Calculations on the isolated neutral Sc–Ga diatomic system (lowest electronic state found, relative to the separated-atom limit) with scalar-relativistic ωB97M-V (remark: not checked against measurements) yield an interaction energy ΔE_int at 1.8 Å of 3.888 eV, an interaction energy ΔE_int at 2 Å of 1.521 eV, an interaction energy ΔE_int at 2.2 Å of 0.204 eV and an interaction energy ΔE_int at 2.4 Å of -0.467 eV. With HSE06 (relaxed in HSE06), we obtain for O-site vacancy in 1:2 Ga:Zn amorphous oxide (cation atomic ratio) (remark: a learned potential made the glass; not checked against measurements; the RPA puts such levels lower in energy) a sample-to-sample standard deviation of the +2/0 charge-state transition level, between the ground-state sites of each charge of 0.17 eV.